Calculated properties

α-As2Te3, Si in an interstitial position | DD-RSH-CAM | distance from the Si atom to its nearest neighbour, As (charge +2): 2.40 Å
monoclinic As2Se3 (space group P21/c), Si on Se's site, on the 4e site with 2 As neighbours at a mean 2.43 Å | DD-RSH-CAM | distance from the Si atom to its nearest neighbour, As (charge -2): 2.40 Å | displacement of the Si atom from the lattice site (charge -2): 0.68 Å